Simulation summary

When the (3 3 1) surface plane of Co2MnV [Fm-3m, #225] is calculated with r2SCAN, the vacuum work function is 4.08 eV.

When the (210) surface of HfZr2P [P42/n] is calculated with r2SCAN, the vacuum work function is 3.48 eV.

We ran r2SCAN on the (0 2 1) surface plane of CuNi3Dy3 [Cmcm, #63] (non-spin-polarized) and found that its vacuum work function is 2.94 eV.

When the (100) surface of YScCu4 [F-43m] is calculated with r2SCAN, the vacuum work function is 3.45 eV.

When the (10-12) surface plane of W3TiHf2 [P63/mmc, #194] is calculated with r2SCAN, the vacuum work function is 3.85 eV.

We ran r2SCAN+rVV10 on the (0 0 1) surface plane of Nb2TaMg [P4/nmm, #129] and found that its vacuum work function is 3.39 eV.

When the (100) surface of AcSe [Fm-3m] is calculated with r2SCAN+rVV10, the vacuum work function is 2.14 eV.

We ran r2SCAN+rVV10 on the (01-13) surface plane of Bi7Mg8 [P-3m1, #164] and found that its vacuum work function is 3.58 eV.